We ran DFT-PBE on Fe2Ni3 (P-3m1) (-4.5% biaxial strain in the (0001) plane) and found that its electronic DOS in a window of about ±0.2 eV centered on the Fermi energy is 1.219 states/eV per atom, its spin polarisation near the Fermi level is -31.05 %, its maximum spin magnetic moment on a single atom is 2.268 Bohr magnetons, its E(ε) − E(0) is 66.36 meV atom⁻¹ and its mean biaxial stress (tension positive) is -20.36 GPa.

We ran DFT-PBEsol on CrWN2 (Pmm2) (+1.5% shear strain between [010] and [001]) (remark: doubtful) and found that its electronic DOS in a window of about ±0.2 eV centered on the Fermi energy is 0.612 states/eV per atom, its avg. Fermi velocity vF is 3.423 10⁵ m/s, its E(ε) − E(0) is 1.555 meV atom⁻¹ and its shearing stress (τ) is 3.668 GPa.

When Cs₃Rb₃CoO₄ (#186) is calculated with PBE+U, the E_f is -1.16 eV per atom.

We ran MACE-MPA-0 (machine-learned potential) on GeSi₅ (#12) (uniaxial strain ε = -4.5% along [010]) and found that its cell volume per atom is 20.5 Å³/atom.

When GeS (Ibam) is calculated with DFT-r2SCAN (remark: doubtful: it includes the strain energy of another functional's geometry), the E_f is -0.14 eV per atom. Measurements on GeS (Pnma) find a formation enthalpy of -69 kJ/mol (298 K).

When Pb₃MgSe₄ (#166) is calculated with DFT-PBE, the theoretical density is 7.202 g/cm³, the average distance from each atom to its closest neighbor is 2.992 Å, the lattice parameter along the a axis is 4.264 Å, the c is 42.25 Å and the average distance from the Mg site to its 6 nearest neighbors is 2.851 Å.

We ran DFT-PBEsol on PbS₂ (#140) (+1% biaxial strain parallel to (100), zero out-of-plane strain) and found that its theoretical bandgap is 0.00 eV.

When HfNbV₂O₈ (#3) is calculated with DFT-PBE, the theoretical density is 5.548 g/cm³, the average distance from each atom to its closest neighbor is 1.967 Å, the lattice parameter along the a axis is 5.510 Å, the length of lattice vector b is 5.503 Å, the c is 5.654 Å and the lattice angle β of the conventional cell is 118.9 °.

We ran PBEsol+SOC on a two-dimensional (2D) nanosheet of Tl₂O (biaxially strained in plane by +1.5%) and found that its theoretical minimum vertical band gap is 0.901 eV.

We ran DFT-PBE on AgAlTe2 (I-42d) (+2.25% biaxial strain in the (001) plane) (remark: doubtful) and found that its relative permittivity εr (electronic contribution, averaged over directions) is 8.829 and its orientationally averaged refractive index in the long-wavelength limit is 2.971.

We ran PET-OMAD-S (machine-learned potential) on SnSi₂C₃ (#156) (under biaxial strain of -3% in the (0001) plane) and found that its E(ε) − E(0) is 30.62 meV atom⁻¹ and its mean biaxial stress (tension positive) is -13.82 GPa.

When Nb₈N₅ (#65) is calculated with optB86b-vdW (remark: doubtful: it includes the strain energy of another functional's geometry), the E_f is -1.09 eV per atom.

When scheelite SrWO4 (I41/a) (at 5 GPa) is calculated with DFT-PBEsol, the dilatation ΔV/V is -5.909 %.

When W₂GeSiO₈ (#47) is calculated with DFT-PBE, the E_f is -1.83 eV per atom.

We ran DFT-PBEsol on Hf₂Zr₂TiN₅ (#166) (+1% biaxial strain parallel to (0001), zero out-of-plane strain) and found that its electronic DOS in a window of about ±0.2 eV centered on the Fermi energy is 0.377 states/eV per atom, its E(ε) − E(0) is 4.221 meV atom⁻¹ and its mean biaxial stress (tension positive) is 6.135 GPa.

We ran SevenNet-0 (machine-learned potential) on LiCoSc₂ (#225) and found that its lowest ω_opt(Γ) (< 0 if imaginary) is 72.96 cm-1.

When double perovskite Sr₂GaTaO₆ (#225) (under biaxial strain of +1% in the (110) plane) is calculated with DFT-PBEsol, the theoretical minimum vertical band gap is 3.838 eV.

When Y₂FeSi₂ (#12) is calculated with DFT-PBE, the maximum spin magnetic moment on a single atom is 0.000 Bohr magnetons.

We ran GFN1-xTB (tight binding) on 3C-SiC (#216) (under biaxial strain of +1% in the (111) plane) and found that its theoretical minimum vertical band gap is 3.761 eV. As measured, unstrained SiC (cubic, F-43m) has a smallest direct gap of 6.0 eV (300 K).

When AuSn₂ (#225) is calculated with DFT-PBE, the theoretical density is 9.171 g/cm³, the average distance from each atom to its closest neighbor is 2.945 Å, the lattice parameter along the a axis is 6.801 Å and the average distance from the Au site to its 8 nearest neighbors is 2.945 Å. As measured, AuSn2 (Pbca) has a density of 10.168 g/cm³ (296.9 K, specific gravity of alloy at this composition).

When a two-dimensional (2D) nanosheet of WMoSe₄ is calculated with DFT-PBEsol, the ionization potential is 5.25 eV.

We ran LAK on NaZn2BO3F2 (C2) (at 5 GPa) (remark: doubtful: it includes the strain energy of another functional's geometry) and found that its enthalpy relative to the R32 phase is -95.24 meV atom⁻¹.

When Li₂TiWO₆ (#146) is calculated with PET-OMAD-S (machine-learned potential) (remark: without LO-TO splitting), the maximum zone-center phonon frequency (no LO-TO splitting) is 897 cm-1.

When GeSSe (Cc) (-2% uniaxial strain along [001]) is calculated with DFT-PBE, the cell volume per atom is 27.2 Å³/atom.